Al2BiLaO6 (#146), +3% (0001) biaxial strain, out-of-plane dimension fixed / DFT (PBEsol) (remark: without LO-TO splitting) / maximum zone-center phonon frequency (no LO-TO splitting): 671 1/cm
Cd5STe4 (#82), shear strain of +3.38% between the [001] and [110] directions / Stillinger-Weber (force field) (remark: without LO-TO splitting) / maximum zone-center phonon frequency (no LO-TO splitting): 335 1/cm
Ge2Se5Sn4Te (#156), -1.5% (11-20) biaxial strain, out-of-plane dimension fixed / N12 (remark: without LO-TO splitting) / maximum zone-center phonon frequency (no LO-TO splitting): 176 1/cm
O6OsRb2Sr (#225) / DFT (r2SCAN) (remark: without LO-TO splitting) / maximum zone-center phonon frequency (no LO-TO splitting): 849 1/cm
Zr3NiO (Cmcm), -1% biaxial strain in the (001) plane / DFT (PBEsol) (remark: without LO-TO splitting) / maximum zone-center phonon frequency (no LO-TO splitting): 453 1/cm
AlCa3N3 (#123), ε = +2% along [001], all other strain components zero / hybrid DFT (HSE06) (remark: without LO-TO splitting) / maximum zone-center phonon frequency (no LO-TO splitting): 991 1/cm
Co6LuScTi4 (#139), at 5 GPa / MACE-MPA-0 (machine-learned potential) (remark: without LO-TO splitting) / maximum zone-center phonon frequency (no LO-TO splitting): 298 1/cm
Cd3Te4Zn (#160) / Stillinger-Weber (force field) (remark: without LO-TO splitting) / maximum zone-center phonon frequency (no LO-TO splitting): 261 1/cm
K3MoNaO8W (#156) / hybrid DFT (HSE06) (remark: without LO-TO splitting) / maximum zone-center phonon frequency (no LO-TO splitting): 978 1/cm
GaGeRu (#216) / HISS (remark: without LO-TO splitting) / maximum zone-center phonon frequency (no LO-TO splitting): 188 1/cm
Co3NPt (#221) / BEEF-vdW (remark: without LO-TO splitting) / maximum zone-center phonon frequency (no LO-TO splitting): 541 1/cm
AuH2I4Rb (#23) / hybrid DFT (HSE06) (remark: without LO-TO splitting) / maximum zone-center phonon frequency (no LO-TO splitting): 658 1/cm
MgNZr3 (#47), -2.4% uniaxial strain parallel to [100] / DFT (r2SCAN) (remark: without LO-TO splitting) / maximum zone-center phonon frequency (no LO-TO splitting): 589 1/cm
HfZr3 (#25) / SOGGA (remark: without LO-TO splitting) / maximum zone-center phonon frequency (no LO-TO splitting): 188 1/cm
MnCo (Pmma), +0.5% biaxial strain in the (001) plane / hybrid DFT (HSE06) (remark: without LO-TO splitting) / maximum zone-center phonon frequency (no LO-TO splitting): 316 1/cm
SrRhGa (P4/nmm) / MACE-MPA-0 (machine-learned potential) (remark: without LO-TO splitting) / maximum zone-center phonon frequency (no LO-TO splitting): 209 1/cm
BiF2Sr2 (#139) / hybrid DFT (HSE06) (remark: without LO-TO splitting) / maximum zone-center phonon frequency (no LO-TO splitting): 298 1/cm
Zn2SeCl2 (P-3m1) / rVV10 (remark: without LO-TO splitting) / maximum zone-center phonon frequency (no LO-TO splitting): 249 1/cm
Fe7Pd2 (#162) / PET-OMat-S (machine-learned potential) (remark: without LO-TO splitting) / maximum zone-center phonon frequency (no LO-TO splitting): 259 1/cm
ILiO6Ti2 (#146) / DFT (r2SCAN) (remark: without LO-TO splitting) / maximum zone-center phonon frequency (no LO-TO splitting): 748 1/cm
InGa5B2As8 (R3m) / MACE-MPA-0 (machine-learned potential) (remark: without LO-TO splitting) / maximum zone-center phonon frequency (no LO-TO splitting): 427 1/cm
gamma-CuTi, (100) plane strained biaxially by +2.4% / DFT (r2SCAN) (remark: without LO-TO splitting) / maximum zone-center phonon frequency (no LO-TO splitting): 301 1/cm
CdK2S4Sn (#82), at 2 GPa / r²SCAN+D3(BJ)-ATM (remark: without LO-TO splitting) / maximum zone-center phonon frequency (no LO-TO splitting): 372 1/cm
Ga2HfW5 (#115) / DFT (r2SCAN) (remark: without LO-TO splitting) / maximum zone-center phonon frequency (no LO-TO splitting): 268 1/cm
SrO4Br2 (Ccce) / HSE06+D3 (remark: without LO-TO splitting) / maximum zone-center phonon frequency (no LO-TO splitting): 787 1/cm
ISeY (#59), (001) plane strained biaxially by -2% / MACE-MPA-0+D3(BJ) (machine-learned potential) (remark: without LO-TO splitting) / maximum zone-center phonon frequency (no LO-TO splitting): 219 1/cm
KNa2O4P (#121) / DFT (PBEsol) (remark: without LO-TO splitting) / maximum zone-center phonon frequency (no LO-TO splitting): 974 1/cm
TiIn3 (I4/mmm) / PET-MAD-S 1.6 (machine-learned potential) (remark: without LO-TO splitting) / maximum zone-center phonon frequency (no LO-TO splitting): 197 1/cm
AgCuMgZr (#216) / EAM (force field) (remark: without LO-TO splitting) / maximum zone-center phonon frequency (no LO-TO splitting): 288 1/cm
AsB4N2P (#156) / PET-OMat-S (machine-learned potential) (remark: without LO-TO splitting) / maximum zone-center phonon frequency (no LO-TO splitting): 930 1/cm
Ta3Rh5 (Cmmm), +0.8% biaxial strain in the (001) plane / DFT (PBEsol) (remark: without LO-TO splitting) / maximum zone-center phonon frequency (no LO-TO splitting): 210 1/cm
AgBiIn2NiSb (#5), at 4 GPa / MACE-MPA-0 (machine-learned potential) (remark: without LO-TO splitting) / maximum zone-center phonon frequency (no LO-TO splitting): 169 1/cm